PbZnSSe [P63mc] was studied in TASK, where its effective mass of electrons equals 1.35 m0. CoAg₃C₆N₆ [P3̄1m] was studied in LDA, where its effective mass of electrons equals 1.50 m0.